According to rigid-ion Morse (force field), Ba2SrZr3O9 (Pmm2) (remark: doubtful) has a volume of 15 Å³ per atom.

At the r²SCAN level, cryolite-type F6LuNa3 shows a formation energy of -3.5 eV per atom.

At the PBE level, CrMn3O8 (C2/m) (-0.8% uniaxial strain along [001]) shows a volume of 9 Å³ per atom.

According to WC, PtZr (Pm-3m, cubic) has a density of states within about 0.2 eV of the Fermi level of 0.985 states/eV per atom and a mean Fermi velocity of 5.719 10⁵ m/s.

At the PBE level, GeN2OSi (Cm, monoclinic) (uniaxially strained by +3% along [010]) shows an electron effective mass of 0.45 electron masses.

According to r²SCAN, AuNi2 (I4/mmm, tetragonal) has a calculated band gap of 0.0 eV.

At the LDA level, Ti2NbN3 (C2/m) (remark: without LO-TO splitting) shows a highest zone-center phonon of 628 cm⁻¹.

According to PBE, Ba2O6SnTi (Amm2, orthorhombic) (uniaxially strained by -1% along [001]) (remark: doubtful) has a hole mass (harmonic mean over directions) of 1.254 m_e.

According to PBEsol, ordered Sc0.5Al0.5N (P3m1, trigonal) (uniaxially strained by -2.4% along [11-20]) has a hole mass (harmonic mean over directions) of 3.658 m_e, an energy relative to the unstrained cell of 4.043 meV/atom and a uniaxial stress, positive in tension of -4.453 GPa.

At the Stillinger-Weber (force field) level, Cd2Hg6S7Se (Cm) shows a bulk modulus of 64 GPa.

At the PBE level, Si4GeSn3 (P2) shows a density of states within about 0.2 eV of the Fermi level of 0.033 states/eV per atom.

At the rev-vdW-DF2 level, Bi2GeSnTe5 (R3m, rhombohedral) (remark: doubtful: the gap is so narrow that the bands may be inverted) shows an electron effective mass of 0.18 electron masses.

At the HSE06@PBE level, W2S3Se (Cm) (-1.5% uniaxial strain along [010]) shows a calculated band gap of 1.4 eV.

At the GFN1-xTB (tight binding) level, Ga3O6Sc (R3, rhombohedral) shows a volume of 10 Å³ per atom.

According to MS2, a 2D sheet of AgGaSSe has a density of states within about 0.2 eV of the Fermi level of 0.721 states/eV per atom.

At the RPBE level, ordered Hf0.5Ti0.5IrSi2 (Pm, monoclinic) (1.5 GPa) shows a density of states within about 0.2 eV of the Fermi level of 0.536 states/eV per atom.

At the PBEsol level, O5Ta2 (Pmm2, orthorhombic) shows an electron effective mass of 0.56 electron masses.

According to EAM (force field), Ag3Au5 (I4/mmm) (-1% biaxial strain in the (110) plane) has a volume of 17 Å³ per atom.

At the PBE level, beta-Ge3N4 (P63/m, hexagonal) (-4.5% isotropic strain within the (0001) plane) shows a calculated band gap of 2.4 eV.

According to PBE, AlBi2FeO6 (Amm2, orthorhombic) (remark: doubtful) has a hole mass (harmonic mean over directions) of 4.681 m_e.

According to PBE, Au3Pd4Sn2 (P-3m1) (remark: doubtful: it includes the strain energy of another functional's geometry) has a formation energy of 0.0 eV per atom.

According to PBE+U, CrMn4O8 (C2/m, monoclinic) has a volume of 12 Å³ per atom.

According to GFN1-xTB (tight binding), a 2D sheet of NbS3SeW (uniaxial strain εyy = -1.5%, y in-plane and ⊥ shortest lattice vector) has a density of states within about 0.2 eV of the Fermi level of 0.728 states/eV per atom, an energy relative to the unstrained cell of 1.431 meV/atom and a uniaxial stress, positive in tension of -1.099 N/m.

At the PBEsol level, ordered LiCl0.75Br0.25 (C2/m, monoclinic) (-2.4% isotropic strain within the (010) plane) shows a volume of 17 Å³ per atom.